According to DFT-HSE06, an O vacancy near the interface of orthorhombic Hf0.5Zr0.5O2(100) on amorphous SiO2 (0.7 Å into the orthorhombic Hf0.5Zr0.5O2 from interface 1, total charge +1, reaction: H in the O vacancy → the vacancy + H on a nearby anion) (remark: one path at one site in one model; not checked against measurements) has a forward barrier height of 2.99 eV, a reverse energy barrier of 0.41 eV and a reaction energy (negative = exothermic) of 2.58 eV.
At the PBEsol on rescaled r2SCAN geometries level, one Cl atom captured by the Al monovacancy in cubic scandium trialuminide (Al3Sc) in Pm-3m (Cl coordinated by 8 Al and 4 Sc) (remark: not checked against measurements) shows a ZPE-uncorrected E_bind(Cl_i–vacancy) with attraction taken as positive of 3.51 eV and a Cl–vacancy binding energy (relative to interstitial Cl, positive for attraction, with r2SCAN ZPE correction) of 3.54 eV.
At the DFT-r2SCAN level, interstitial C at the asymmetric 35.4° grain boundary (1 -4 1)/(-11 -4 5) (Σ27) in fcc Cu (site ranked 35 of 65 from the most stable by a learned potential, 1.23 solute atoms per nm²) (remark: not checked against measurements) shows a segregation energy relative to the most stable bulk Cu site (negative = bound) of -0.49 eV.
At the DD-RSH-CAM level, Cr substituting for Ga in rhombohedral IGZO (ZnInGaO4) in R3m (remark: less sure for a partly filled d or f shell; a charge may not be stable; the host's gap may be too wide; this method missed its lab check) shows a (2+/+) charge transition level above the VBM of 0.28 eV, a (2+/+) charge transition level below the CBM of 4.19 eV, a (0/-) charge transition level above the VBM of 4.42 eV and a (0/-) charge transition level below the CBM of 0.04 eV.
At the rev-vdW-DF2 level, HfCp2Me2 adsorbed on bare θ-TaN(0001), ending in Ta (coverage 1.12 per nm², reacted: split into HfC11H13 (on Ta) and CH3 (on Ta), 2 Hf-C bonds opened and 1 Hf-H bond formed) (remark: the same calculation in r2SCAN+rVV10 missed its lab check; the surface is metastable, as it has a lower form; other products may be lower) shows an E_ads for reactive adsorption from the gas phase (negative if exothermic) of -4.56 eV.
According to DFT-PBEsol, the band of the bend of GeH bonded to three Si (2 modes per cell) at the reacting site after the step SiH3CH3(g) → SiH2CH3* + H* (at neighbouring atoms of two dimers in one row (bare Ge and bare Ge)) on bare Si(001)-2×1 (computational cell 2.4 nm² in area) (remark: not checked against measurements; the product may have lower forms) has an absolute IR intensity A per cell (E-field perpendicular to the surface) of 0.0 km/mol.
According to ωB97M-V/C-PCM//B3LYP-D4, Ti–N bond cleavage in Ti(OH)3-NH2 (a cluster model of an oxidized titanium nitride surface) by H3PO4 in aqueous solution (3 additional explicit water molecules, 1 M etchant, alternative to the lowest pathway found, incoming group binds to the metal first) (remark: this method missed its lab check; the metal has fewer neighbors than in many solids, so may react far more easily than its film; the metal may hold too few waters; ωB97M-V's barriers on metals are below measured ones) has a ΔG‡ at 25 °C (maximum rise in G from the reactants or any prior minimum) of 49.6 kJ/mol.
According to DFT-r2SCAN, Cl diffusion along the coincidence interface of Mo(110) with Ti-terminated TiN(111) (matched at 14:13 surface cells, rotated by 0.8°, TiN strained by 0.2% and -2.7%) (remark: this method missed its lab check; an idealized interface) has a segregation energy relative to the most stable site in bulk Mo (negative = favourable) of -1.62 eV.
According to optB88-vdW//r2SCAN+rVV10, methoxo(methyl)bis(methylcyclopentadienyl)hafnium adsorbed on a full inhibitor layer of acetylacetone (enol) (bound by Hacac + NH2* → C5H7O2* + NH3; 3.4 per nm²), less one molecule per cell, on non-crystalline Si3N4 with 4.3 surface NH2 and 4.3 surface NH per square nanometer (1.16 nm² of surface per supercell) (remark: not checked against measurements; one patch of a glass that a learned potential made; the slab has a lower form) has a ΔE_ads for the molecularly adsorbed state (negative = stable) of -1.20 eV.
According to DFT-r2SCAN, a Ga atom (bonded to 5 O; 3.34 Å from the defect) at interstitial H (charge -1; as H on metal; nearest metals In at 1.8 Å, In at 1.9 Å, Ga at 3.1 Å, Ga at 3.3 Å and In at 3.3 Å) in amorphous mixed oxide of indium, gallium and zinc in the atomic proportions 10:1:1 (remark: such values missed their lab check; a learned potential made the glass; usually not the lowest form at this charge; includes a lasting rearrangement of the glass) has a ⁷¹Ga QCC (C_Q) of 21.2 MHz and an EFG asymmetry parameter η of 0.87.
According to DFT (LDA), Hf0.5Zr0.5O2 with the monoclinic P21/c structure, Bi acceptors on 12.5% of the cation sublattice, O-site vacancies (3.12%) providing charge compensation (relaxed lattice parameters and positions (zero stress), one Hf14Zr14Bi4O62 SQS, no configurational averaging) has a tr(ε^S)/3 (static, relative) of 20.3, a lowest eigenvalue of the clamped static dielectric tensor of 17.1, a middle principal static relative permittivity at fixed strain of 20.5 and a highest principal static k value at fixed strain of 23.2.
At the B2GP-PLYP-D3(BJ)//ωB97X-D3(BJ) level, gaseous Mo(NtBu)2Me (name: bis(tert-butylimido)(methyl)molybdenum) (remark: not checked against measurements; a ground state's spin is unsure; spin-contaminated) shows a vertical photodetachment energy of the anion of 1.36 eV.